Formula  Symmetry  Theory  Magnetization M [μB/atom]
ZrCaN2  I41/amd, No. 141  DFT (PBE)  0.0
Os6MoSi  P-6m2, No. 187  r2SCAN meta-GGA  0.0